Task: estimate the PBEsol result for PtNiAgCu₅ (space group Pmm2).
Answer: E_form 0.00 eV/atom

Q: What does PBEsol give for Pb2SSe (space group C2/m)?
A: The average nearest-neighbor distance at the 6-coordinate Pb site is 2.998 Å.

Task: estimate the PBE+D3(BJ) result for an ultrathin sheet of Al₄TeSe₂S (+1.5% biaxial strain in its plane).
Answer: strain energy 3.864 meV per atom and avg. in-plane σ2D (tension > 0) 1.260 N/m

Task: estimate the PET-OMAD-S (machine-learned potential) result for SnIn₂Te₄ (space group I4̄m2).
Answer: mean atomic volume 31.2 Å³ per atom